Calculated properties

silver tetrafluoroaurate (Pmmm), 1/1 superlattice | r²SCAN+D3(BJ) | mass per unit volume: 7.181 g/cc | mean nearest-neighbour distance: 2.115 angstrom | length of lattice vector a: 3.426 angstrom | Au–neighbour distance averaged over the 4 closest atoms: 2.110 angstrom | Ag–neighbour distance averaged over the 4 closest atoms: 2.121 angstrom
VRh (Cmmm) | DFT-r2SCAN | mass per unit volume: 9.546 g/cc | mean nearest-neighbour distance: 2.481 angstrom | length of lattice vector a: 5.730 angstrom | b: 6.693 angstrom | c lattice constant: 2.791 angstrom | Rh–neighbour distance averaged over the 13 closest atoms: 2.717 angstrom
TaVCo2Ni2Si6 (Pm), 2/2 superlattice | DFT-r2SCAN | mass per unit volume: 6.551 g/cc | mean nearest-neighbour distance: 2.322 angstrom | length of lattice vector a: 7.752 angstrom | b: 3.820 angstrom | c lattice constant: 10.88 angstrom | β angle of the conventional unit cell: 91.20 degrees
NbFeNi2 (P4/mmm) | DFT-PBEsol | mass per unit volume: 9.346 g/cc | mean nearest-neighbour distance: 2.512 angstrom | length of lattice vector a: 3.553 angstrom | c lattice constant: 3.747 angstrom | Nb–neighbour distance averaged over the 12 closest atoms: 2.558 angstrom
TaNbFe2Ni4 (P4/mmm), 1/1 superlattice | DFT-PBEsol | mass per unit volume: 10.88 g/cc | mean nearest-neighbour distance: 2.514 angstrom | length of lattice vector a: 5.028 angstrom | c lattice constant: 3.744 angstrom | Ta–neighbour distance averaged over the 12 closest atoms: 2.559 angstrom | Nb–neighbour distance averaged over the 12 closest atoms: 2.559 angstrom
Y2Ag2SiGe (P-6m2), 1/1 superlattice | DFT-r2SCAN | mass per unit volume: 6.513 g/cc | mean nearest-neighbour distance: 2.743 angstrom | length of lattice vector a: 4.395 angstrom | c lattice constant: 7.535 angstrom | Si–neighbour distance averaged over the 3 closest atoms: 2.537 angstrom | Ge–neighbour distance averaged over the 3 closest atoms: 2.537 angstrom
sodium potassium niobate (P4/mmm), 1/1 superlattice | DFT-HSE06 | mass per unit volume: 4.615 g/cc | mean nearest-neighbour distance: 2.140 angstrom | length of lattice vector a: 5.594 angstrom | c lattice constant: 3.954 angstrom | K–neighbour distance averaged over the 12 closest atoms: 2.805 angstrom | Na–neighbour distance averaged over the 12 closest atoms: 2.788 angstrom [observed: K0.5Na0.5NbO3 (alloy, Amm2): density = 4.46 g/cm³ (hot-pressed, dense ceramic)]
LaAuCuGaSn (Pma2), 2 + 2 superlattice | DFT-PBEsol | mass per unit volume: 9.508 g/cc | mean nearest-neighbour distance: 2.657 angstrom | length of lattice vector a: 6.320 angstrom | b: 10.24 angstrom | c lattice constant: 6.345 angstrom | Ga–neighbour distance averaged over the 4 closest atoms: 2.511 angstrom
Mg2Pt2AlGa (P-6m2), 1 + 1 superlattice | DFT-r2SCAN | mass per unit volume: 9.235 g/cc | mean nearest-neighbour distance: 2.647 angstrom | length of lattice vector a: 4.380 angstrom | c lattice constant: 5.796 angstrom | Ga–neighbour distance averaged over the 3 closest atoms: 2.529 angstrom | Al–neighbour distance averaged over the 3 closest atoms: 2.529 angstrom
Ba3SrCa4Sn2Si2 (Pm), 1 + 1 superlattice | DFT-r2SCAN | mass per unit volume: 3.780 g/cc | mean nearest-neighbour distance: 3.252 angstrom | length of lattice vector a: 8.614 angstrom | b: 5.149 angstrom | c lattice constant: 9.444 angstrom | β angle of the conventional unit cell: 90.23 degrees
La2Pd2Ga4SiGe (Pmm2), 1/1 superlattice | DFT-r2SCAN | mass per unit volume: 7.499 g/cc | mean nearest-neighbour distance: 2.668 angstrom | length of lattice vector a: 4.208 angstrom | b: 4.283 angstrom | c lattice constant: 10.69 angstrom | Si–neighbour distance averaged over the 5 closest atoms: 2.513 angstrom
SrMg2SnGe (I4mm), 3 + 3 superlattice | DFT-r2SCAN | mass per unit volume: 4.245 g/cc | mean nearest-neighbour distance: 2.924 angstrom | length of lattice vector a: 4.635 angstrom | c lattice constant: 35.79 angstrom | Sn–neighbour distance averaged over the 5 closest atoms: 2.878 angstrom | Ge–neighbour distance averaged over the 5 closest atoms: 2.738 angstrom
TaTiNb4Mo6 (Cmmm), 1/1 superlattice | DFT-r2SCAN | mass per unit volume: 9.852 g/cc | mean nearest-neighbour distance: 2.771 angstrom | length of lattice vector a: 4.530 angstrom | b: 13.63 angstrom | c lattice constant: 6.420 angstrom | Ti–neighbour distance averaged over the 8 closest atoms: 2.780 angstrom
K4Sn2Ge2As2SbP (Pm), 2/2 superlattice | DFT-r2SCAN | mass per unit volume: 3.853 g/cc | mean nearest-neighbour distance: 2.861 angstrom | length of lattice vector a: 7.034 angstrom | b: 4.074 angstrom | c lattice constant: 25.32 angstrom | β angle of the conventional unit cell: 90.13 degrees
CaCdP (C2/m) | DFT-HSE06 | mass per unit volume: 4.175 g/cc | mean nearest-neighbour distance: 2.739 angstrom | length of lattice vector a: 10.06 angstrom | b: 4.199 angstrom | c lattice constant: 7.053 angstrom | β angle of the conventional unit cell: 101.5 degrees
NbVRe2B4 (Amm2) | DFT-r2SCAN | mass per unit volume: 11.57 g/cc | mean nearest-neighbour distance: 2.047 angstrom | length of lattice vector a: 6.151 angstrom | b: 3.126 angstrom | c lattice constant: 8.351 angstrom | Re–neighbour distance averaged over the 7 closest atoms: 2.340 angstrom
LaYScGaC (Pmmm), 1/1 superlattice | DFT-PBEsol | mass per unit volume: 5.292 g/cc | mean nearest-neighbour distance: 2.556 angstrom | length of lattice vector a: 4.482 angstrom | b: 4.887 angstrom | c lattice constant: 5.078 angstrom | Y–neighbour distance averaged over the 2 closest atoms: 2.444 angstrom
CrMoP2 (P-6m2), 2/2 superlattice | DFT-r2SCAN | mass per unit volume: 6.530 g/cc | mean nearest-neighbour distance: 2.369 angstrom | length of lattice vector a: 3.167 angstrom | c lattice constant: 12.29 angstrom | Mo–neighbour distance averaged over the 6 closest atoms: 2.449 angstrom | Cr–neighbour distance averaged over the 6 closest atoms: 2.330 angstrom
Fe2Pt2NiAuCu2 (P-4m2), 1/1 superlattice | DFT-r2SCAN | mass per unit volume: 13.72 g/cc | mean nearest-neighbour distance: 2.599 angstrom | length of lattice vector a: 3.864 angstrom | c lattice constant: 7.171 angstrom | Au–neighbour distance averaged over the 12 closest atoms: 2.709 angstrom | Ni–neighbour distance averaged over the 12 closest atoms: 2.627 angstrom
Al2Ga2Se3STe2 (Pm), 2/2 superlattice | DFT-HSE06 | mass per unit volume: 4.207 g/cc | mean nearest-neighbour distance: 2.407 angstrom | length of lattice vector a: 7.290 angstrom | b: 7.275 angstrom | c lattice constant: 10.69 angstrom | β angle of the conventional unit cell: 91.58 degrees
AgAu (Pmma), 1 + 1 superlattice | DFT-r2SCAN | mass per unit volume: 14.53 g/cc | mean nearest-neighbour distance: 2.851 angstrom | length of lattice vector a: 4.814 angstrom | b: 2.851 angstrom | c lattice constant: 5.077 angstrom | Ag–neighbour distance averaged over the 12 closest atoms: 2.909 angstrom
BSiGeAs (I212121), 1 + 1 superlattice | DFT-HSE06 | mass per unit volume: 4.570 g/cc | mean nearest-neighbour distance: 2.136 angstrom | length of lattice vector a: 5.152 angstrom | b: 5.162 angstrom | c lattice constant: 10.19 angstrom | Si–neighbour distance averaged over the 2 closest atoms: 2.029 angstrom
Zn2C (Fm-3m) | DFT-PBEsol | mass per unit volume: 6.993 g/cc | mean nearest-neighbour distance: 2.225 angstrom | length of lattice vector a: 5.138 angstrom | Zn–neighbour distance averaged over the 4 closest atoms: 2.225 angstrom
KAu2As (I-42d) | DFT-r2SCAN | mass per unit volume: 6.585 g/cc | mean nearest-neighbour distance: 2.721 angstrom | length of lattice vector a: 5.713 angstrom | c lattice constant: 15.70 angstrom | As–neighbour distance averaged over the 4 closest atoms: 2.439 angstrom